Task: estimate the a photovoltaic cell's simulation (drift-diffusion, with HSE06's gap and AMSET on r2SCAN's bands) result for CdBeSe2 in Pna21 (light: 405, lifetime: 1, gap: HSE06, bands: semilocal).
Answer: cell efficiency under the laser at 405 nm 63.7 %, open-circuit voltage under the laser at 405 nm 2.29 V, short-circuit current per watt under the laser at 405 nm 312 mA/W and fill factor under the laser at 405 nm 89 %

Q: What does r2SCAN+rVV10 give for the (010) surface plane of NiVTe2 in Pmna?
A: The surface energy is 0.19 J/m2.

Task: estimate the r2SCAN+rVV10 result for InMoO6 in P21/m (remark: the magnetic order is undecided).
Answer: largest atomic moment 0.57 μB, magnetisation 0.00 T and lead of parallel spins over the best other order -4 meV per magnetic atom

Q: What does DFT (r2SCAN) give for Si3As2S3 in C2?
A: The density is 3.10 g/cm³, the energy above competing phases is 61 meV/atom and the cohesive energy is 4.00 eV/atom.

Q: What does PBEsol+DMFT at 600 K, paramagnetic give for CaMnN2 in P21/c (double counting: following, bands: pbesol, kelvin: 600)?
A: The paramagnet's gap by DMFT is 0.0 eV, the mass enhancement by DMFT is 1.60, the electronic heat capacity coefficient γ by DMFT, per formula unit is 13.1 mJ/(mol K²), the paramagnet's largest lasting local moment along one axis by DMFT is 0.64 μB and the largest instantaneous local moment along one axis by DMFT is 2.04 μB.

Task: estimate the DFT (r2SCAN) result for Ga4ZrO8 in R-3m.
Answer: net moment 0.00 μB/atom

Task: estimate the DFT (r2SCAN) result for FeGaGe2 in P4/nmm.
Answer: density 6.71 g/cm³, energy above competing phases 185 meV/atom, cohesive energy 3.69 eV/atom and states at Fermi level 0.34 per eV per atom

Q: What does DFT (PBEsol) give for Re6MnB3 in P63mc?
A: The bulk modulus is 359 GPa.

Task: estimate the r2SCAN+U result for Nb3MoO8 in Cm.
Answer: shear modulus 47 GPa and Young's modulus 130 GPa

Task: estimate the r2SCAN+rVV10 result for ordered In0.5GaAl0.5O3 in P21/c.
Answer: calculated least direct gap 2.91 eV

Q: What does DFT (r2SCAN) give for LaYC2 in Pmn21?
A: The density is 4.98 g/cm³, the energy above competing phases is 55 meV/atom, the cohesive energy is 6.15 eV/atom and the states at Fermi level is 0.63 per eV per atom.

Q: What does DFT (r2SCAN) give for SrAg2SnO4 in Pbcm?
A: The density is 6.11 g/cm³, the energy above competing phases is 48 meV/atom and the cohesive energy is 4.33 eV/atom.